Simulation summary

orthorhombic NbWMo₂Se₈ (space group Pmm2, no. 25) (+0.8% isotropic strain within the (010) plane) was studied in PBE+D3(BJ), where its lattice constant a equals 3.344 angstrom, its lattice constant b equals 12.58 angstrom, its cell length c equals 5.792 angstrom, its density equals 7.503 g cm⁻³, its mean distance to the closest neighbouring atom equals 2.543 angstrom and its minimum first-shell coordination distance d_min of Mo equals 2.540 angstrom.

Within DFT (PBEsol), Cd2AsCl (space group R3m) (+1.2% biaxial strain in the (0001) plane) is found to have a lattice constant a of 4.469 angstrom, a cell length c of 20.23 angstrom, a density of 4.774 g cm⁻³, a mean distance to the closest neighbouring atom of 2.611 angstrom, a minimum first-shell coordination distance d_min of Cl of 2.788 angstrom and a maximum first-shell bond length around chlorine of 2.962 angstrom.

monoclinic Ti₃PtSi₄ (space group Pm, no. 6) (+0.8% isotropic strain within the (001) plane) was studied in DFT (PBEsol), where its lattice constant a equals 4.967 angstrom, its lattice constant b equals 3.747 angstrom, its cell length c equals 6.277 angstrom, its density equals 6.414 g cm⁻³, its mean distance to the closest neighbouring atom equals 2.479 angstrom and its minimum first-shell coordination distance d_min of Si equals 2.443 angstrom.

Within DFT (PBEsol), tetragonal ZrNbN₂ (space group P4/mmm, no. 123) is found to have a lattice constant a of 3.152 angstrom, a cell length c of 4.455 angstrom, a density of 7.961 g cm⁻³ and a mean distance to the closest neighbouring atom of 2.227 angstrom.

An isolated sheet of tungsten diselenide (WSe₂) was studied in r2SCAN meta-GGA, where its lattice constant a equals 3.314 angstrom, its mean distance to the closest neighbouring atom equals 2.534 angstrom, its vertical distance between the top and bottom atoms equals 3.322 angstrom, its minimum first-shell coordination distance d_min of Se equals 2.534 angstrom and its maximum first-shell bond length around selenium equals 2.534 angstrom.

Pb4S3Se (space group R-3m) was studied in DFT (PBE), where its lattice constant a equals 4.284 angstrom, its cell length c equals 41.99 angstrom, its density equals 7.494 g cm⁻³, its mean distance to the closest neighbouring atom equals 3.020 angstrom, its minimum first-shell coordination distance d_min of S equals 3.009 angstrom and its maximum first-shell bond length around sulfur equals 3.012 angstrom.

triclinic ErFeIn₃Al (space group P-1, no. 2) was studied in DFT (PBE), where its lattice constant a equals 4.397 angstrom, its lattice constant b equals 7.161 angstrom and its cell length c equals 8.468 angstrom.

In2Ga3P2As3 (space group Cm) (+0.5% biaxial strain in the (010) plane) was studied in DFT (PBEsol), where its lattice constant a equals 13.50 angstrom, its lattice constant b equals 4.045 angstrom, its cell length c equals 10.00 angstrom, its density equals 5.061 g cm⁻³, its mean distance to the closest neighbouring atom equals 2.440 angstrom and its minimum first-shell coordination distance d_min of In equals 2.537 angstrom.

GaAl2N3 (space group C222) (+2% biaxial strain in the (100) plane) was studied in r2SCAN meta-GGA, where its lattice constant a equals 4.316 angstrom, its lattice constant b equals 13.51 angstrom, its cell length c equals 4.500 angstrom, its density equals 4.196 g cm⁻³, its mean distance to the closest neighbouring atom equals 1.912 angstrom and its minimum first-shell coordination distance d_min of N equals 1.899 angstrom.

Within DFT (PBE), orthorhombic PbAl₂HfO₆ (space group Imm2, no. 44) is found to have a lattice constant a of 5.452 angstrom, a lattice constant b of 7.538 angstrom, a cell length c of 5.295 angstrom, a density of 8.175 g cm⁻³ and a mean distance to the closest neighbouring atom of 1.984 angstrom.

PbNiCl4 (space group C2/m) was studied in rev-vdW-DF2, where its lattice constant a equals 11.34 angstrom, its lattice constant b equals 3.737 angstrom, its cell length c equals 7.040 angstrom, its density equals 4.692 g cm⁻³, its mean distance to the closest neighbouring atom equals 2.501 angstrom and its conventional unit cell angle β equals 104.6 °.

Within DFT (PBEsol), CdZnO2 (space group P3m1) (-0.75% biaxial strain in the (0001) plane) is found to have a lattice constant a of 3.354 angstrom, a cell length c of 5.678 angstrom, a density of 6.298 g cm⁻³, a mean distance to the closest neighbouring atom of 2.014 angstrom, a minimum first-shell coordination distance d_min of O of 1.936 angstrom and a maximum first-shell bond length around oxygen of 2.192 angstrom.

Within DFT (PBEsol), CoNiSi2 (space group Pmm2) (-1.5% uniaxial strain along [001]) is found to have a lattice constant a of 2.879 angstrom, a lattice constant b of 3.305 angstrom, a cell length c of 4.635 angstrom, a density of 6.543 g cm⁻³, a mean distance to the closest neighbouring atom of 2.311 angstrom and a minimum first-shell coordination distance d_min of Co of 2.306 angstrom.

Within DFT (PBEsol), orthorhombic GeSb₂Se₂Te₂ (space group Imm2, no. 44) is found to have a lattice constant a of 5.746 angstrom, a lattice constant b of 5.941 angstrom, a cell length c of 11.77 angstrom, a density of 6.027 g cm⁻³ and a mean distance to the closest neighbouring atom of 2.704 angstrom.

InCuOTe (space group Pmm2) was studied in DFT (PBEsol), where its lattice constant a equals 3.816 angstrom, its lattice constant b equals 4.008 angstrom, its cell length c equals 5.332 angstrom, its density equals 6.556 g cm⁻³, its mean distance to the closest neighbouring atom equals 2.237 angstrom and its minimum first-shell coordination distance d_min of Te equals 2.528 angstrom.

Within PBE+U, hexagonal Gd₂Mn₁₂As₃P₄ (space group P-6, no. 174) is found to have a lattice constant a of 9.679 angstrom and a cell length c of 3.561 angstrom.

tetragonal SnZnO₂ (space group P4mm, no. 99) (pressurized to 1 GPa) was studied in PBE+D3(BJ), where its lattice constant a equals 3.897 angstrom, its cell length c equals 16.23 angstrom, its density equals 5.824 g cm⁻³, its mean distance to the closest neighbouring atom equals 2.101 angstrom, its minimum first-shell coordination distance d_min of Zn equals 1.991 angstrom and its maximum first-shell bond length around zinc equals 2.028 angstrom.

Within r2SCAN meta-GGA, trigonal In₂Ga₃AlSb₆ (space group P3m1, no. 156) (-0.5% isotropic strain within the (0001) plane) is found to have a lattice constant a of 4.405 angstrom, a cell length c of 21.99 angstrom, a density of 5.377 g cm⁻³, a mean distance to the closest neighbouring atom of 2.688 angstrom, a minimum first-shell coordination distance d_min of Al of 2.673 angstrom and a maximum first-shell bond length around aluminum of 2.687 angstrom.

Within DFT (PBEsol), orthorhombic ScPb₂TaO₆ (space group Pmm2, no. 25) (-1% isotropic strain within the (001) plane) is found to have a lattice constant a of 3.972 angstrom, a lattice constant b of 8.035 angstrom, a cell length c of 4.228 angstrom, a density of 9.060 g cm⁻³, a mean distance to the closest neighbouring atom of 2.041 angstrom and a minimum first-shell coordination distance d_min of Sc of 1.992 angstrom.

tetragonal AlZr₂NbO₈ (space group I-4, no. 82) (uniaxial strain ∥ [001]: -2%) was studied in r2SCAN meta-GGA, where its lattice constant a equals 4.969 angstrom, its cell length c equals 10.24 angstrom, its density equals 5.653 g cm⁻³, its mean distance to the closest neighbouring atom equals 1.893 angstrom, its minimum first-shell coordination distance d_min of Zr equals 2.112 angstrom and its maximum first-shell bond length around zirconium equals 2.296 angstrom.

orthorhombic ordered AuCl₀.₅I₀.₅ (space group Amm2, no. 38) was studied in PBE+D3(BJ), where its lattice constant a equals 3.695 angstrom, its lattice constant b equals 6.903 angstrom, its cell length c equals 8.376 angstrom, its density equals 8.648 g cm⁻³ and its mean distance to the closest neighbouring atom equals 2.559 angstrom.

Within rev-vdW-DF2, orthorhombic tungsten pentoxide (W₂O₅) (space group Cmmm, no. 65) (+0.5% isotropic strain within the (001) plane) is found to have a lattice constant a of 3.971 angstrom, a lattice constant b of 12.20 angstrom, a cell length c of 3.807 angstrom, a density of 8.058 g cm⁻³, a mean distance to the closest neighbouring atom of 1.919 angstrom and a minimum first-shell coordination distance d_min of O of 1.881 angstrom.

Within DFT (PBEsol), tetragonal Cu₁₀Hg₂Sb₄S₁₃ (space group I-42m, no. 121) (+1% isotropic strain within the (001) plane) is found to have a lattice constant a of 10.39 angstrom, a cell length c of 10.52 angstrom, a density of 5.677 g cm⁻³, a mean distance to the closest neighbouring atom of 2.304 angstrom, a minimum first-shell coordination distance d_min of Cu of 2.237 angstrom and a maximum first-shell bond length around copper of 2.293 angstrom.

monoclinic Sn₂OH₂ (space group C2/m, no. 12) was studied in rev-vdW-DF2, where its lattice constant a equals 9.050 angstrom, its lattice constant b equals 7.691 angstrom, its cell length c equals 4.879 angstrom, its density equals 5.015 g cm⁻³, its mean distance to the closest neighbouring atom equals 2.003 angstrom and its conventional unit cell angle β equals 95.00 °.

Within DFT (PBEsol), orthorhombic NbMnC (space group Pnc2, no. 30) is found to have a lattice constant a of 5.100 angstrom, a lattice constant b of 4.612 angstrom, a cell length c of 5.919 angstrom, a density of 7.627 g cm⁻³, a mean distance to the closest neighbouring atom of 2.046 angstrom and a minimum first-shell coordination distance d_min of C of 2.039 angstrom.

Within DFT (PBEsol), SnSi4C5 (space group P3m1) is found to have a lattice constant a of 3.175 angstrom, a cell length c of 13.07 angstrom, a density of 4.238 g cm⁻³, a mean distance to the closest neighbouring atom of 1.903 angstrom, a minimum first-shell coordination distance d_min of Si of 1.845 angstrom and a maximum first-shell bond length around silicon of 1.934 angstrom.

Within DFT (PBEsol), cubic Mg₂AlTaO₆ (space group Fm-3m, no. 225) is found to have a lattice constant a of 7.574 angstrom, a density of 5.390 g cm⁻³ and a mean distance to the closest neighbouring atom of 2.018 angstrom.

Within DFT (PBE), MnFeAs (space group P4/nmm) is found to have a lattice constant a of 3.726 angstrom, a cell length c of 5.833 angstrom, a density of 7.618 g cm⁻³, a mean distance to the closest neighbouring atom of 2.400 angstrom, a minimum first-shell coordination distance d_min of Mn of 2.476 angstrom and a maximum first-shell bond length around manganese of 2.673 angstrom. Measurements on MnFeAs (P4/nmm) find a = 3.735, c = 6.035 Å (Cu2Sb type).

Within DFT (PBE), orthorhombic MnGeO₄ (space group Cmmm, no. 65) (+1% isotropic strain within the (001) plane) is found to have a lattice constant a of 6.368 angstrom, a lattice constant b of 6.411 angstrom, a cell length c of 2.875 angstrom, a density of 5.420 g cm⁻³, a mean distance to the closest neighbouring atom of 1.892 angstrom and a minimum first-shell coordination distance d_min of Ge of 1.891 angstrom.

InGa3Se3S (space group P3m1) (at 1 GPa) was studied in PBE+D3(BJ), where its lattice constant a equals 3.763 angstrom, its cell length c equals 15.64 angstrom, its density equals 5.132 g cm⁻³, its mean distance to the closest neighbouring atom equals 2.479 angstrom, its minimum first-shell coordination distance d_min of Ga equals 2.390 angstrom and its maximum first-shell bond length around gallium equals 2.603 angstrom.

Within PBE+D3(BJ), NbSSe (space group P3m1) is found to have a lattice constant a of 3.360 angstrom, a cell length c of 23.92 angstrom, a density of 5.793 g cm⁻³ and a mean distance to the closest neighbouring atom of 2.518 angstrom.

Within DFT (PBEsol), MnVCS (space group P3m1) is found to have a lattice constant a of 2.926 angstrom, a cell length c of 11.33 angstrom, a density of 5.928 g cm⁻³, a mean distance to the closest neighbouring atom of 2.141 angstrom, a minimum first-shell coordination distance d_min of C of 2.034 angstrom and a maximum first-shell bond length around carbon of 2.125 angstrom.